Computed values

With PBEsol, we obtain for Li2CN2 [I4/mmm] (+5.4% shear strain between [100] and [001]) a ⟨dNN⟩ of 1.563 angstrom, a minimum first-shell coordination distance d_min of N of 1.235 angstrom and a maximum first-shell bond length around nitrogen of 1.235 angstrom.

With PBEsol, we obtain for w-boron nitride ([11̄00], [0001] shear strain component = +4.5%) a ⟨dNN⟩ of 1.547 angstrom, a minimum first-shell coordination distance d_min of N of 1.544 angstrom and a maximum first-shell bond length around nitrogen of 1.579 angstrom.

Calculations on MgCdSe2 [R-3m] (on the lattice of MgZnSe2) with PBEsol yield a ⟨dNN⟩ of 2.663 angstrom and an average Cd-site bond length (6 nearest neighbors) of 2.723 angstrom.

With PBEsol, we obtain for zinc fluoride (ZnF₂) [P4₂/mnm] (at the lattice parameters of MgF₂) a ⟨dNN⟩ of 1.973 angstrom and an average Zn-site bond length (6 nearest neighbors) of 1.994 angstrom.

With PBEsol, we obtain for half-Heusler titanium cobalt antimonide (+2.4% equibiaxial strain in (001), other strain components zero) a ⟨dNN⟩ of 2.559 angstrom, a minimum first-shell coordination distance d_min of Co of 2.559 angstrom and a maximum first-shell bond length around cobalt of 2.559 angstrom.

Calculations on CuNi2Si [Fm-3m] (on the lattice of LiNi2Si) with r2SCAN yield a ⟨dNN⟩ of 2.378 angstrom and an average Cu-site bond length (8 nearest neighbors) of 2.378 angstrom.

With PBEsol, we obtain for titanium (Ti) [Fm3̄m] (+1.6% equibiaxial strain in (111), other strain components zero) a ⟨dNN⟩ of 2.884 angstrom, a minimum first-shell coordination distance d_min of Ti of 2.884 angstrom and a maximum first-shell bond length around titanium of 2.915 angstrom.

With PBEsol, we obtain for potassium selenide (K₂Se) [Fm3̄m] (at the lattice parameters of K₂Te) a ⟨dNN⟩ of 3.507 angstrom and an average Se-site bond length (8 nearest neighbors) of 3.507 angstrom.

With PBEsol, we obtain for HfSiC2 [P-4m2] (-3% uniaxial strain along [100], other dimensions held) a ⟨dNN⟩ of 1.963 angstrom, a minimum first-shell coordination distance d_min of C of 1.902 angstrom and a maximum first-shell bond length around carbon of 2.123 angstrom.

Calculations on SrGaSnH [P3m1] (on the lattice of BaGaSnH) with PBEsol yield a ⟨dNN⟩ of 2.211 angstrom and an average Sr-site bond length (3 nearest neighbors) of 2.638 angstrom.

With PBEsol, we obtain for Pb3NBi [Pm-3m] (on the lattice of Ca3NBi) a ⟨dNN⟩ of 2.626 angstrom and an average Pb-site bond length (2 nearest neighbors) of 2.425 angstrom.

Calculations on titanium nitride (TiN) (-3.6% uniaxial deformation along [110], cell otherwise fixed) with PBEsol yield a ⟨dNN⟩ of 2.064 angstrom, a minimum first-shell coordination distance d_min of Ti of 2.064 angstrom and a maximum first-shell bond length around titanium of 2.102 angstrom.

With PBEsol, we obtain for Al₃P₂Sb [P3m1] (at the lattice parameters of Al₃P₂As) a ⟨dNN⟩ of 2.350 angstrom and an average Sb-site bond length (4 nearest neighbors) of 2.528 angstrom.

With PBEsol, we obtain for rocksalt niobium carbide (+2.4% uniaxial deformation along [110], cell otherwise fixed) a ⟨dNN⟩ of 2.225 angstrom, a minimum first-shell coordination distance d_min of C of 2.225 angstrom and a maximum first-shell bond length around carbon of 2.252 angstrom.

With PBEsol, we obtain for rutile GeO2 [P42/mnm] (+1.5% biaxial strain in the (001) plane, other dimensions held) a ⟨dNN⟩ of 1.891 angstrom, a minimum first-shell coordination distance d_min of Ge of 1.891 angstrom and a maximum first-shell bond length around germanium of 1.957 angstrom.

Calculations on HfZrCN [P3m1] (at the lattice parameters of HfNbCN) with PBEsol yield a ⟨dNN⟩ of 2.233 angstrom and an average Zr-site bond length (6 nearest neighbors) of 2.251 angstrom.

Calculations on TaNb [P4/nmm] (on the lattice of TaMo) with PBEsol yield a ⟨dNN⟩ of 2.764 angstrom and an average Nb-site bond length (8 nearest neighbors) of 2.764 angstrom.

Calculations on Si2GeSn [P-4m2] (-1.5% biaxial strain in the (001) plane, other dimensions held) with r2SCAN yield a ⟨dNN⟩ of 2.448 angstrom, a minimum first-shell coordination distance d_min of Si of 2.416 angstrom and a maximum first-shell bond length around silicon of 2.545 angstrom.

With PBEsol, we obtain for copper scandium oxide (CuScO₂) [R3̄m] (at the lattice parameters of CuInO₂) a ⟨dNN⟩ of 1.937 angstrom and an average Sc-site bond length (6 nearest neighbors) of 2.168 angstrom.

Calculations on palladium monotelluride (PdTe) [P6₃/mmc] (at the lattice parameters of ScTe) with PBEsol yield a ⟨dNN⟩ of 2.908 angstrom and an average Pd-site bond length (6 nearest neighbors) of 2.908 angstrom.

With PBEsol, we obtain for B3 beryllium selenide (+2.4% uniaxial deformation along [110], cell otherwise fixed) a ⟨dNN⟩ of 2.229 angstrom, a minimum first-shell coordination distance d_min of Se of 2.229 angstrom and a maximum first-shell bond length around selenium of 2.249 angstrom.

With PBEsol, we obtain for CaF2 [Fm-3m] (+2% biaxial strain in the (111) plane, other dimensions held) a ⟨dNN⟩ of 2.357 angstrom, a minimum first-shell coordination distance d_min of Ca of 2.357 angstrom and a maximum first-shell bond length around calcium of 2.389 angstrom.

Calculations on AlPN2 [P-4m2] (on the lattice of AlBN2) with PBEsol yield a ⟨dNN⟩ of 1.702 angstrom and an average P-site bond length (4 nearest neighbors) of 1.683 angstrom.

Calculations on TiZn₃ [Fm3̄m] with PBEsol yield a ⟨dNN⟩ of 2.639 angstrom, a lattice parameter a of 6.094 angstrom and an average Zn-site bond length (12 nearest neighbors) of 2.775 angstrom.